Formula & Symmetry & Case & Functional & Result \\
\hline
Ga2Al2B3As7 & R3m & P = 5 GPa & DFT-PBEsol & volume per atom 17.8 Å^3/atom \\
Sb2S3 & - & sheet, -0.8% uniaxial strain along a shortest lattice vector & DFT (LDA) & VBM depth below vacuum 5.59 eV \\